According to r2SCAN, monoclinic SrAgCdF6 [C2] has an effective density of valence states at 300 K of 1.1e+21 per cm³, a distance to the next valence band of its spin of 0.93 eV and a distance to the valence top of the other spin of 0.24 eV.